Simulation summary

crystal  system  functional  remark  result
Ti_3 supported on CH3-passivated Si(111), every top-layer Si atom capped by a single CH3  lowest-energy isomer identified, without surface reaction  rev-vdW-DF2  the same calculation in r2SCAN+rVV10 missed its lab check; an atom lies within the surface; includes the cost of raising sunken adatoms to the surface; rests on an intact structure that is metastable against reacting with the surface  per-atom dissociation energy of the supported cluster into isolated adatoms -0.22 eV
Sn_3/NH-TiN(111) (full NH layer on the next N sites)  lowest-energy isomer identified, without surface reaction  RPBE  the same calculation in r2SCAN+rVV10 missed its lab check; an idealized termination  per-atom dissociation energy of the supported cluster into isolated adatoms 0.10 eV; detachment energy of one atom to an isolated adatom 0.81 eV; mean adsorption energy per atom relative to free atoms (positive = exothermic) 1.81 eV